Q: What does LAK on r2SCAN geometries give for an O atom (bonded to 1 In, 1 Ga and 2 Zn; 3.04 Å from the defect) at an O vacancy holding one H (charge -1; as H on metal; the missing O was bonded to 1 In, 1 Ga and 1 Zn; nearest metals In at 1.9 Å, Ga at 2.1 Å, Zn at 2.1 Å, Ga at 2.8 Å and Ga at 3.2 Å) in a-InGaZnO4 (remark: such values missed their lab check; a learned potential made the glass; it may ionize in a larger cell; metals trap two of the electrons, and in HSE06 such forms are almost never as stable as charge +1)?
A: The ¹⁷O NMR quadrupolar coupling parameter C_Q is -2.91 MHz.

Task: estimate the r2SCAN+rVV10 result for WCl5 adsorbed on hydroxylated α-cristobalite SiO2(101) with 4.9 single Si–OH groups per nm² (associative (non-dissociative) adsorption at 0.61 nm⁻²).
Answer: E_def,surf 0.23 eV, distortion energy of the adsorbate, E_dist,ads 0.50 eV, interaction energy between the distorted adsorbate and distorted surface -1.82 eV, nonlocal dispersion contribution to the adsorption energy -0.43 eV, adsorption-induced change in zero-point energy 0.02 eV and highest-frequency harmonic mode of the adsorbate 399 cm-1